DFT (PBEsol) predicts that ZnCdC2O6 (R-3) has a lattice constant a of 4.804 Å and a lattice constant c of 15.55 Å. SevenNet-l3i5 (machine-learned potential) gives FeCo2Ni (P4/mmm) a lowest optical phonon at the zone centre (negative if imaginary) of 154.1 cm⁻¹. r2SCAN meta-GGA gives hexagonal close-packed nickel (0001) (6.0 Å film) a density of states within about 0.2 eV of the Fermi level of 1.299 states/eV per atom, a spin polarisation near the Fermi level of -77.68 % and a largest spin moment on one atom of 0.832 μB. DFT (PBEsol) predicts that iron cobalt nickel silicide (Fe2Co6NiSi3) (P-3m1) has a lattice constant a of 3.905 Å and a lattice constant c of 9.601 Å. rev-vdW-DF2 predicts that a sheet of Ge2BiSb3Te8 (Pm) (2 layers) has a mean distance to the nearest neighbour of 2.981 Å, a height between the outermost atoms of 25.09 Å and a mean spacing of the layers of 13.93 Å. DFT (PBEsol) gives the (100) surface plane of Fe-Co-Ni compound Fe2CoNi (Pmma) (3.5 Å film) a mean distance to the nearest neighbour of 2.391 Å, a distance between the film's outermost nuclei of 1.902 Å and a shortest distance between two atoms of 2.346 Å. r2SCAN meta-GGA gives ordered Hf0.5Zr0.5O2 (P21) a calculated band gap of 4.21 eV. SevenNet-0 (machine-learned potential) predicts that Cu substituting for Mg in Mg2Mn3AlSe8 (R-3m) (1 in 4) has a substitution energy of 2.04 eV. DFT (PBEsol) gives the (100) surface plane of thorium cobalt silicide (ThCo2Si2) (I4/mmm) (8.0 Å film) a mean distance to the nearest neighbour of 2.354 Å, a distance between the film's outermost nuclei of 6.200 Å and a shortest distance between two atoms of 2.183 Å. PBE+D3 gives the neutral Ga vacancy in wurtzite gallium monoarsenide (P63mc) (36-atom cell) a calculated widest gap near the Fermi level of 0.466 eV and a calculated gap between filled and empty levels of 0.000 eV. Experiment gives undoped GaAs (zincblende, F-43m) a band gap of 1.42 eV (298 K). PET-MAD-S 1.6+D3(BJ) (machine-learned potential) gives an ultrathin sheet of ordered In0.5Ga0.5Se (R3m) (1 layer) a formation energy of -0.59 eV/atom. DFT (PBEsol) predicts that molybdenum thallium telluride (Mo3TlTe3) (P63/m) has a lattice constant a of 9.390 Å and a lattice constant c of 4.560 Å. In experiments on Mo3TlTe3 (P63/m), a = 9.44, c = 4.59 Å. DFT (PBEsol) gives the (110) surface plane of Ru-Fe-Ni compound RuFe2Ni3 (P4/mmm) (7.1 Å film) a work function of 4.81 eV. DFT (PBEsol) gives the (11-20) surface plane of Au-Ga-Al compound AuGaAl (R-3m) (8.5 Å film) a mean distance to the nearest neighbour of 2.608 Å, a distance between the film's outermost nuclei of 6.759 Å and a shortest distance between two atoms of 2.570 Å. DFT (PBEsol) gives NiAs-type zirconium monotelluride (11-20) (7.5 Å film) (remark: doubtful: it includes the strain energy of another functional's geometry) a surface energy of 1.01 J/m2. DFT (PBEsol) gives Ba2CaF6 (P-3m1) (remark: doubtful) a hole mass (harmonic mean over directions) of 5.190 m_e. DFT (PBE) predicts that the (010) surface of Cd3Zn2S2Se3 (Cm) (6.2 Å film) has a mean distance to the nearest neighbour of 2.436 Å, a distance between the film's outermost nuclei of 4.682 Å and a shortest distance between two atoms of 2.276 Å. r2SCAN meta-GGA gives calcium magnesium selenide (CaMg3Se4) (Pm-3m) an electron effective mass of 0.30 m_e. PBE0 predicts that a neutral Ca antisite on the Mg site (site 2 of 2) in calcium magnesium oxide (CaMg4O5) (R-3m) (40-atom cell) has a calculated widest gap near the Fermi level of 6.830 eV and a calculated gap between filled and empty levels of 6.830 eV. PET-MAD-S 1.6 (machine-learned potential) gives GST-124 (GeSb2Te4) (R-3m) a formation energy of 0.03 eV/atom. Measurements on GeSb2Te4 (R-3m) find a formation enthalpy of -79.14 kJ/mol, or -0.1172 eV/atom (layered tetradymite-like, 298 K, silver-saturated, extrapolated from 455-505 K, EMF of galvanic cells). SevenNet-0 (machine-learned potential) predicts that MgZn3Si4O12 (C2) has a shear modulus (Hill average) of 30.05 GPa, a Young's modulus (Hill average) of 82.25 GPa, a highest zone-centre vibration of the computed cell of 1071 cm⁻¹, an energy of mixing from ZnSiO3 and MgSiO3 in the Ibam structure of -1.134 meV/atom, a Poisson's ratio (Hill average) of 0.369 and a longitudinal speed of sound in a polycrystal of 6.916 km/s. rSCAN predicts that neutral H in an interstitial position in perovskite rubidium trifluoromanganate (Pm-3m) (30-atom cell) has a net spin moment of the cell of 1 μB and a largest spin moment on one atom of 4.084 μB. DFT (PBE) gives ordered Si0.75Ge0.25O2 (C2) a density of 2.566 g/cm³, a mean distance to the nearest neighbour of 1.639 Å, a lattice constant a of 7.206 Å, a lattice constant b of 7.203 Å, a lattice constant c of 7.106 Å and a β of the conventional cell of 90.29 °. DFT (PBEsol) gives a neutral Si antisite on the Ge site in ordered Si0.5Ge0.5 (C2/m) (under -1% of biaxial strain in the (11-20) plane ({110} on the underlying cubic axes), 36-atom cell, Si-rich) (remark: doubtful) a formation energy of 0.01 eV. DFT-LDA gives an ultrathin sheet of manganese gallium sulfide (MnGa2S4) (R3m) (1 layer) a magnetic moment of 0.62 μB/atom. DFT-LDA predicts that the (101) surface of Mg2Ni (I4/mcm) (9.9 Å film) (remark: doubtful) has a density of states within about 0.2 eV of the Fermi level of 0.507 states/eV per atom. DFT (PBEsol) predicts that Nb-site Pb in zirconium tantalum niobium nitride (Zr2TaNbN4) (Pmm2) (1 in 4) has a substitution energy of 6.45 eV. DFT-LDA predicts that the (11-20) surface of Hg4ZnSeTe4 (R3m) (4.5 Å film) has an electron affinity of 3.74 eV. DFT (PBEsol) gives the neutral Mn vacancy in manganese iron phosphide (MnFeP2) (Pmn21) (32-atom cell, from the pure elements) a formation energy of 1.88 eV. r2SCAN meta-GGA predicts that Al-site Pb in magnesium scandium aluminum oxide (MgScAlO4) (R3m) (1 in 4) (remark: doubtful) has a net spin moment of the cell of 0.125 μB and a largest spin moment on one atom of 0.021 μB. HSE06 hybrid DFT predicts that Ag-site Cd in KAg2SbS4 (I-42m) (1 in 8) (remark: doubtful) has a net spin moment of the cell of 1 μB. DFT (PBE) predicts that ThCr2Si2-type SrCo2P2 (101) (7.1 Å film) has a density of states within about 0.2 eV of the Fermi level of 0.532 states/eV per atom and a largest spin moment on one atom of 0.000 μB.